Computed values

Formula	Space group	System	Method	Remark	Result
SrVO2	R-3m	on the lattice of CaVO2	hybrid DFT (HSE06)	-	maximum spin magnetic moment on a single atom 2.333 μB
SrRuTeO6	P312	at 20 GPa	hybrid DFT (HSE06)	-	maximum spin magnetic moment on a single atom 1.289 μB
CdNiC2O6	R-3	+2% biaxial strain in the (0001) plane	r2SCAN+rVV10	-	maximum spin magnetic moment on a single atom 1.719 μB; total energy per atom referenced to zero strain 6.065 meV/atom; ⟨σ_∥⟩ (tension positive) 4.837 GPa
RuNO₂F₆	Cmmm	at 6 GPa	DFT (r2SCAN)	doubtful: differences from other cells or methods may come from unequal k-meshes, smearings or other settings	maximum spin magnetic moment on a single atom 1.578 μB
Na₃TiCo₂O₆	C2/m	-	DFT (PBEsol)	-	maximum spin magnetic moment on a single atom 0.396 μB
Mg₂EuAs₂	P3̄m1	biaxially strained by -1.5% in the (0001) plane, cell otherwise fixed	PBEsol+D3(BJ)+U	-	maximum spin magnetic moment on a single atom 6.730 μB; total energy per atom referenced to zero strain 5.156 meV/atom; ⟨σ_∥⟩ (tension positive) -2.404 GPa
VGeO4	I-4	-3% uniaxial strain along [001], other dimensions held	HISS	-	maximum spin magnetic moment on a single atom 0.799 μB; total energy per atom referenced to zero strain 3.210 meV/atom; σ (uniaxial, tension positive) -1.821 GPa
CdMnTe₂	Pmm2	-	DFT (PBEsol)	not the ground state	maximum spin magnetic moment on a single atom 4.418 μB
gadolinium oxide fluoride	P4/nmm	-	hybrid DFT (HSE06)	-	maximum spin magnetic moment on a single atom 6.935 μB
Cs2SrMnBr6	Fm-3m	-	LDA+U+SOC	-	maximum spin magnetic moment on a single atom 4.583 μB; highest atom-resolved orbital moment m_L in absolute value 0.006 μB
CsFeF₆	R3̄m	-	hybrid DFT (HSE06)	-	maximum spin magnetic moment on a single atom 2.624 μB
LiRuF₆	P312	+2.4% (0001) biaxial strain	r2SCAN-L	-	maximum spin magnetic moment on a single atom 2.082 μB; total energy per atom referenced to zero strain 1.482 meV/atom; ⟨σ_∥⟩ (tension positive) 1.611 GPa
Cs2KMoBr3F3	Fmm2	-	r2SCAN+D3(BJ)-ATM	-	maximum spin magnetic moment on a single atom 1.897 μB
InGaAlVAs₄	Pm	+0.8% uniaxial deformation along [100]	DFT (r2SCAN)	-	maximum spin magnetic moment on a single atom 1.924 μB; total energy per atom referenced to zero strain 0.414 meV/atom; σ (uniaxial, tension positive) 0.681 GPa
BaSr2CoSi2O8	P-3m1	-	CAM-B3LYP	-	maximum spin magnetic moment on a single atom 2.728 μB; Poisson's ratio (Voigt–Reuss–Hill average) 0.265; longitudinal sound speed in the polycrystalline material 6.321 km/s; S-wave velocity of the polycrystalline material 3.572 km/s; θ_D from the mean sound velocity 499.2 K
Hf₂V₂CN₃	Pmm2	-	DFT (r2SCAN)	doubtful: two programs disagree under PBEsol	maximum spin magnetic moment on a single atom 1.671 μB
Li2MnSnSe4	I-4	-3% biaxial strain in the (001) plane	PBEsol+U+SOC	-	maximum spin magnetic moment on a single atom 4.561 μB; highest atom-resolved orbital moment m_L in absolute value 0.006 μB
Ca3FeCu2O6	C2/m	-	hybrid DFT (HSE06)	-	maximum spin magnetic moment on a single atom 2.734 μB; excess enthalpy over a mechanical mixture of P4/mmm CaCuO₂ and P4/mmm CaFeO₂ -34.31 meV/atom
AcCuTeO6	P312	+2.4% shear strain between [11-20] and [0001]	r2SCAN+rVV10	-	maximum spin magnetic moment on a single atom 1.035 μB; total energy per atom referenced to zero strain 1.547 meV/atom; shear stress component 1.517 GPa
NdTeF	Cmme	-	DFT (PBEsol)	-	maximum spin magnetic moment on a single atom 3.018 μB
CrBr₂Cl	P1	-	optB88-vdW+U	-	maximum spin magnetic moment on a single atom 3.183 μB
CrGa₂S₄	P3̄m1	-	hybrid DFT (HSE06)	-	maximum spin magnetic moment on a single atom 3.685 μB
La6IrO12	R-3	+2.4% uniaxial strain along [0001], other dimensions held	AM05	-	maximum spin magnetic moment on a single atom 1.526 μB
CrAlS₃	Cmc2₁	-	DFT-LDA	-	maximum spin magnetic moment on a single atom 3.125 μB